Computed values

optB88-vdW//rev-vdW-DF2 gives the reaction SiH₃N(CH₃)₂* → N(CH₃)₂* + SiH₃* on Si-terminated NiSi₂(111) whose surface already holds 5.2 CH₂CHCH₂ per nm² (lateral cell area: 1.15 nm²) (remark: the same calculation in rev-vdW-DF2 missed its lab check on clean surfaces' barriers; the surface itself rearranges; the layer has a lower arrangement that the search missed; the barrier may be too high, as the path starts above the reactants' lowest state; the search may have missed a lower arrangement of the layer; the path may rise further; only an estimate, as no saddle converged) an ETS − EIS, with the adsorbed reactant as initial state of 2.56 eV. r2SCAN ΔSCF predicts that a Ga atom (neighbours O at 1.84, 1.99, 2.12 and 2.15 Å; H at 1.58 Å; nearest metal Ga at 2.94 Å; 1.58 Å from the defect) at an O vacancy holding one H (charge +1; as H on metal; the missing O was bonded to 3 Ga; nearest metals Ga at 1.9 Å, Ga at 2.3 Å, Ga at 2.7 Å, Ga at 2.9 Å and Ga at 2.9 Å) in amorphous InGaO_x (In/Ga = 1/2) (remark: not checked against measurements; a learned potential made the glass; without the cell's charged background, about 0.2 eV higher per unit of positive charge) has a Ga 2p binding energy relative to the average for gallium in the defect-free film of -0.15 eV. DFT (r2SCAN) predicts that defect complex of N_O and H near the interface of amorphous SiO₂ on amorphous InGaZnO₄ (z = 6.5 Å into amorphous InGaZnO₄, with z = 0 at interface 1) (remark: one site in one model; includes a wider rearrangement of the stack; an unsure charge correction; the passivant doesn't stay bonded at the defect; not checked against measurements) has an EB, positive when bound, relative to interstitial H 6.0 Å deep in amorphous InGaZnO₄, EF = E_VBM of amorphous InGaZnO₄ of 0.33 eV. r2SCAN+rVV10 gives the reaction Si-CH3 + HBr → Si-Br + CH4 of one molecule with one Si-CH3 bond in hydrogenated a-SiC containing 42 atom % H (Si₄₀C₄₄H₆₀ supercell) (a 1.89-Å bond chosen so that the product is low in energy, with 4 C on the attacked Si and 3 H plus 1 Si on the leaving C at 104°, 109° and 122° to the bond) (remark: not checked against measurements; the glass is a bond-switching model) an initial-state energy (molecule next to the bond) referenced to the free gas and the bare glass of -0.30 eV.